Ba4 Mn1 O8 Ta1 (space group Cmmm, #65), neutral hydrogen interstitial defect (H_i), 28-atom cell, chemical potentials of the pure elements by r2SCAN → formation energy 0.39 eV
Ag1 Pd1 (space group P-6m2, #187), (11-20) facet, 7.0-Å-thick slab by PBEsol → E_vac − EF 4.49 eV
Ru2 Si4 Zr3 (space group C2/m, #12), neutral hydrogen interstitial defect (H_i), 27-atom cell, chemical potentials of the pure elements by PET-OMAD-S (machine-learned potential) → formation energy 0.04 eV
Co6 Fe1 Ni2 (space group Immm, #71), (110) facet, 9.3-Å-thick slab by PBEsol → surface energy σ 3.01 J m⁻²
ordered Sr0.5Ca0.5IrSi (space group P4mm, #99), nickel atom occupying an iridium lattice site (Ni_Ir), 1 of 8 replaced by r2SCAN+rVV10 (remark: doubtful: it includes the strain energy of another functional's geometry) → energy of substitution 0.96 eV
Nb8 Pt1 (space group I4/mmm, #139), (110) facet, 13.7-Å-thick slab by SevenNet-l3i5 (machine-learned potential) → surface energy σ 2.25 J m⁻²
Al3 Rh1 Ru2 (space group P4/mmm, #123), (110) facet, 4.2-Å-thick slab by PBEsol → surface energy σ 2.58 J m⁻²
Ba4 P1 Pt1 (space group C2/c, #15) by PBEsol → heat of formation -0.65 eV/atom